We ran r2SCAN on the (11-20) surface of Fe3Ga2 [R-3m] (8.1 Å film) and found that its N(E) within ~0.2 eV of E$_F$ is 0.519 states/eV per atom, its spin polarization ratio near the Fermi energy is -38.18 % and its largest local spin magnetic moment μ$_{spin}$ is 2.846 μB. When trigonal FeCo$_5$(10$\bar{1}$0) surface [P$\bar{3}$m1] (slab thickness = 10.2 Å) is calculated with HSE06 (remark: doubtful: the cells may differ in a second way, such as a distortion that only some of them made, so their differences needn't come from the stated change), the N(E) within ~0.2 eV of E$_F$ is 0.246 states/eV per atom, the spin polarization ratio near the Fermi energy is -1.90 % and the largest local spin magnetic moment μ$_{spin}$ is 3.149 μB. When tetragonal IrCo$_2$Pt [P4/nmm] is calculated with PBEsol+SOC, the N(E) within ~0.2 eV of E$_F$ is 1.421 states/eV per atom, the largest local spin magnetic moment μ$_{spin}$ is 1.525 μB and the largest orbital moment magnitude on any atom is 0.074 μB. When monoclinic Mo$_2$AsS$_2$(110) surface [P2$_1$/m] (slab thickness = 11.2 Å) is calculated with vdW-DF2, the N(E) within ~0.2 eV of E$_F$ is 0.547 states/eV per atom. We ran r2SCAN on tetragonal Mg$_4$YPt$_5$(101) surface [P4/mmm] (slab thickness = 9.8 Å) and found that its N(E) within ~0.2 eV of E$_F$ is 0.322 states/eV per atom. We ran PBEsol on cubic TiPtCuAl(110) surface [F$\bar{4}$3m] (slab thickness = 6.5 Å) and found that its N(E) within ~0.2 eV of E$_F$ is 0.761 states/eV per atom. We ran WC on monoclinic Au$_3$Ag$_2$Sn$_2$ [C2/m] and found that its N(E) within ~0.2 eV of E$_F$ is 0.356 states/eV per atom. We ran PBEsol on orthorhombic PtNi$_2$ [Cmcm] and found that its N(E) within ~0.2 eV of E$_F$ is 1.494 states/eV per atom, its spin polarization ratio near the Fermi energy is -63.02 % and its largest local spin magnetic moment μ$_{spin}$ is 0.736 μB. We ran HSE06+D3(BJ) on a freestanding sheet of monoclinic Ta$_2$CrS$_5$Se [Cm] (1-layer) and found that its N(E) within ~0.2 eV of E$_F$ is 0.230 states/eV per atom, its spin polarization ratio near the Fermi energy is -100 % and its largest local spin magnetic moment μ$_{spin}$ is 2.635 μB. We ran vdW-DF2 on monoclinic Co$_5$Ni$_2$(001) surface [C2/m] (slab thickness = 10.8 Å) and found that its N(E) within ~0.2 eV of E$_F$ is 1.109 states/eV per atom, its spin polarization ratio near the Fermi energy is -69.56 % and its largest local spin magnetic moment μ$_{spin}$ is 1.905 μB. We ran r2SCAN on the (11-20) surface of Y3PS2 [P-3m1] (5.8 Å film) and found that its N(E) within ~0.2 eV of E$_F$ is 0.348 states/eV per atom. We ran SOGGA on orthorhombic Au$_2$ZnAl$_2$(010) surface [Pmmn] (slab thickness = 4.3 Å) and found that its N(E) within ~0.2 eV of E$_F$ is 0.399 states/eV per atom. When rhombohedral TaVMoC$_2$(11$\bar{2}$0) surface [R3m] (slab thickness = 9.1 Å) is calculated with PBEsol, the N(E) within ~0.2 eV of E$_F$ is 0.690 states/eV per atom. When monoclinic Ta$_2$Pt$_4$Ni$_3$(001) surface [C2/m] (slab thickness = 22.6 Å) is calculated with r2SCAN, the N(E) within ~0.2 eV of E$_F$ is 0.763 states/eV per atom. We ran HISS on tetragonal Au$_6$CuIn$_2$(001) surface [P4$_2$/mnm] (slab thickness = 6.0 Å) (remark: doubtful) and found that its N(E) within ~0.2 eV of E$_F$ is 0.292 states/eV per atom. We ran r2SCAN on cubic VRu$_2$Zn [Fm$\bar{3}$m] and found that its N(E) within ~0.2 eV of E$_F$ is 0.830 states/eV per atom and its avg. Fermi velocity v$_F$ is 3.469 10⁵ m/s.